DFT results

| compound | system | functional | remark | E_seg^FS (interstitial site in bulk W → most stable site on either fracture surface, negative = bound) [eV] |
|---|---|---|---|---|
| H at the Σ5 (210)[001] symmetric tilt grain boundary in bcc W | one solute atom per 0.90 nm² | r²SCAN | not checked against measurements | -1.93 |